Calculated properties

Formula & Space group & Theory & Bulk modulus B [GPa] \\
\hline
Mn$_{3}$Nb$_{8}$O$_{16}$ & Pmna & r2SCAN+U & 139 \\